Simulation summary

compound, symmetry, case, theory, net magnetic moment [μB per atom]
Cs2VPbCl6, Fm-3m, -, PBE, 0.30
MnSiN2, Cm, -1.5% uniaxial strain along [001], PBE, 0.00
MgNiF4, Cmmm, -, r²SCAN, 0.33
V3PtSi4, Pm, -, PBE, 0.12